First-principles data

clean AlAs(110) surface, reaction Te(C2H5)2(g) → TeC2H5* + C2H5* (dissociative adsorption; TeC2H5 goes to the As atom and C2H5 to the Al atom) at two bonded surface atoms (bare Al and bare As), lateral cell size 1.36 nm²; r2SCAN+rVV10; newly formed Te–As bond distance in the final state 2.63 Å; newly formed C–Al bond distance in the final state 1.97 Å